| crystal | space group | functional | remark | E_f [eV/atom] | observed |
|---|---|---|---|---|---|
| tetragonal AlBP₂ | #115 | PET-MAD-S 1.6 (machine-learned potential) | - | -0.3 | - |
| rock-salt VC | Fm-3m | r2SCAN | - | -0.6 | formation enthalpy -100.83 kJ/mol (298 K) |
| cubic SrCaZrTiO₆ | #216 | r2SCAN | doubtful: it includes the strain energy of another functional's geometry | -3.5 | - |
| orthorhombic Sn₂WCrS₈ | #25 | PET-OMat-S (machine-learned potential) | doubtful: the cells may differ in a second way, such as a distortion that only some of them made, so their differences needn't come from the stated change | -0.3 | - |
| orthorhombic LuGaSn | #74 | MACE-MPA-0 (machine-learned potential) | - | -0.3 | - |
| epsilon-Fe2N-type ditungsten carbide | - | PBEsol | - | -0.1 | W2C (phase not stated): formation enthalpy -26 kJ/mol (298 K) |
| MgZn2Se3 | P3m1 | MACE-MPA-0 (machine-learned potential) | - | -0.9 | - |
| rock salt lanthanum monotelluride | - | LDA | - | -1.6 | formation enthalpy -279.2 kJ/mol (298 K, Knudsen effusion mass spectrometry) |
| monoclinic Sn₂WO₅ | #12 | PBEsol | - | -1.7 | - |
| orthorhombic Gd₄Sc₅Ag₅Ge₈ | #71 | PBE+U | - | -0.6 | - |
| trigonal SrGeTeS₆ | #162 | PBEsol | doubtful: it includes the strain energy of another functional's geometry | -0.4 | - |
| modified-fluorite ruthenium dioxide | - | PBE | doubtful: it includes the strain energy of another functional's geometry | -0.9 | RuO2 (tetragonal, P42/mnm): formation enthalpy -305 kJ/mol, or -1.054 eV/atom (298 K) |
| orthorhombic HfCoCuAl | #25 | r2SCAN | - | -0.1 | - |
| monoclinic TiGa₂AlP₄ | #6 | LDA | doubtful: it includes the strain energy of another functional's geometry | -0.4 | - |
| rhombohedral Na₅CrF₈ | #166 | PBE+U | - | -3.0 | - |
| ThSbTe | P4/nmm | AM05 | - | -1.1 | - |